Simulation summary

rev-vdW-DF2 run on reaction SiH2SiH2* → 2 SiH2* on Si-terminated hexagonal MoSi2(10-11) (remark: the saddle has no imaginary mode on a rigid slab) finished: Si–Si distance at the transition state (breaking bond) = 2.62 angstrom, net QTAIM charge on the adsorbate in the transition state = 0.03 e, ZPE correction to Ea,fwd = 0.02 eV